Simulation summary

1. vacancy-compensated Sm-doped Pca2₁ ZrO₂, Sm on 6.25% of cation sites and vacancies on 1.56% of O sites, stress-free, one quasi-random Zr30Sm2O63 cell: r2SCAN+rVV10 εr^S (static, mean) 25.7, εaa(0) at fixed strain, a being the long axis 21.5, ε22(0), electronic plus ionic, at fixed strain 26.8, static dielectric tensor component ε33 at fixed strain, with 3 along the polar axis c 28.7
2. monoclinic P21/c HfO₂ co-doped with La (12.5%) and Nb (12.5%) on the cation sublattice, stress-free, one quasi-random Hf24La4Nb4O64 cell: HSE06 hybrid DFT εr^S (static, mean) 21.6, smallest principal component of the clamped static dielectric tensor 17.0, second-largest principal static permittivity at constant strain 21.7, maximum principal static dielectric constant, strain-clamped 26.2
3. ZrO₂:(La,Ta) in the polar Pca2₁ phase, on 6.25% and 6.25% of cation sites respectively, (001) film at -2% biaxial strain, one quasi-random Zr28La2Ta2O64 cell: r2SCAN meta-GGA (remark: not checked against measurements) εr^S (static, mean) 26.2, out-of-plane static dielectric constant at fixed strain 29.4, mean high-frequency relative permittivity 5.06, εaa(0) at fixed strain, a being the long axis 21.9, ε22(0), electronic plus ionic, at fixed strain 27.3, static dielectric tensor component ε33 at fixed strain, with 3 along the polar axis c 29.4
4. TiO₂:Zr (rutile, 1 Zr_Ti in 8 f.u.), (110) film clamped to the lattice of RuO2, space group P1, the ideal rutile cell's axes a ≤ b, single domain at 0 K and fixed strain: r2SCAN+rVV10 with PBEsol's Born charges and ε∞ (remark: this method missed its lab check; a very soft mode makes the permittivity uncertain normal to the film; functionals give different space groups; for one orientation of the dopants; the cell is polar, so this may be a frozen ferroelectric's response; undoped rutile TiO2 comes out much too soft) average static permittivity ⟨εs⟩ 630, static k value in the film thickness direction 276, static k-value in the a direction 238, b-axis static dielectric constant 286, εc(0) 1360
5. monoclinic HfO₂ (P21/c) alloyed with Ti at 6.25% of the metal sites, clamped to the polar phase's (001) plane at -1% biaxial strain, in its own lowest orientation, one quasi-random Hf30Ti2O64 cell: r2SCAN+rVV10 (remark: not checked against measurements) εr^S (static, mean) 18.0, static relative permittivity perpendicular to the film plane, strain held fixed, long axis along the normal and twofold axis lying in the plane 15.1, mean high-frequency relative permittivity 4.74, smallest principal component of the clamped static dielectric tensor 14.6, second-largest principal static permittivity at constant strain 19.3, maximum principal static dielectric constant, strain-clamped 20.2
6. Sr-doped, O-deficient tetragonal Hf₀.₅Zr₀.₅O₂ (P42/nmc) with Sr on 3.12% of cation sites and compensating vacancies on 1.56% of O sites, clamped to the polar phase's (111) plane at +3% biaxial strain, in its own lowest orientation, one quasi-random Zr16Hf15SrO63 cell: DFT-LDA (remark: the same calculation in r2SCAN+rVV10 missed its lab check; the tetragonal cell is distorted, and is tetragonal only on average) εr^S (static, mean) 27.0, static εzz at fixed strain, z along the film normal and the fourfold axis at about 55° to z 26.0, smallest principal component of the clamped static dielectric tensor 19.6, second-largest principal static permittivity at constant strain 29.4, maximum principal static dielectric constant, strain-clamped 32.0
7. perovskite SrHfO₃ with 1 Mg substituting for Hf and 1 O vacancy per 8 formula units, lowest arrangement found, stress-free, space group P1, pseudocubic axes a ≤ b ≤ c, single domain at 0 K and fixed strain: DFT-LDA (remark: the same calculation in r2SCAN+rVV10 missed its lab check) average static permittivity ⟨εs⟩ 24.4, static k-value in the a direction 27.0, b-axis static dielectric constant 23.2, εc(0) 23.1
8. Hf₀.₅Zr₀.₅O₂:Yb (12.5 cat%) in the monoclinic P21/c phase with compensating V_O on 3.12% of sites, stress-free, one quasi-random Hf14Zr14Yb4O62 cell: HSE06 hybrid DFT εr^S (static, mean) 17.3, smallest principal component of the clamped static dielectric tensor 14.9, second-largest principal static permittivity at constant strain 17.7, maximum principal static dielectric constant, strain-clamped 19.2
9. polar orthorhombic (Pca21) ZrO2 with Ca on 3.12% of the cation sites and compensating vacancies on 1.56% of the O sites, (111) film at -2% biaxial strain, one quasi-random Zr31CaO63 cell: DFT-LDA (remark: not checked against measurements) εr^S (static, mean) 24.4, out-of-plane static dielectric constant at fixed strain 25.6, mean high-frequency relative permittivity 5.43, εaa(0) at fixed strain, a being the long axis 20.2, ε22(0), electronic plus ionic, at fixed strain 24.8, static dielectric tensor component ε33 at fixed strain, with 3 along the polar axis c 28.1
10. P21/c-phase ZrO₂ with 6.25% of cation sites Al, 6.25% of cation sites Ga and 3.12% of O sites vacant to compensate charge, stress-free, one quasi-random Zr28Al2Ga2O62 cell: r2SCAN meta-GGA εr^S (static, mean) 19.2, smallest principal component of the clamped static dielectric tensor 16.9, second-largest principal static permittivity at constant strain 19.6, maximum principal static dielectric constant, strain-clamped 21.2
11. tetragonal polymorph of Hf₀.₅Zr₀.₅O₂ (P42/nmc) with carbon replacing 6.25% of the host cations, stress-free, one quasi-random Hf15Zr15C2O64 cell: HSE06 hybrid DFT (remark: the same calculation in r2SCAN+rVV10 missed its lab check; the tetragonal cell is distorted, and is tetragonal only on average) εr^S (static, mean) 27.1, smallest principal component of the clamped static dielectric tensor 21.8, second-largest principal static permittivity at constant strain 29.1, maximum principal static dielectric constant, strain-clamped 30.5
12. ZrO₂:Er (18.8 cat%) in the monoclinic P21/c phase with compensating V_O on 4.69% of sites, stress-free, one quasi-random Zr26Er6O61 cell: DFT (PBEsol) εr^S (static, mean) 19.4, smallest principal component of the clamped static dielectric tensor 17.1, second-largest principal static permittivity at constant strain 19.9, maximum principal static dielectric constant, strain-clamped 21.2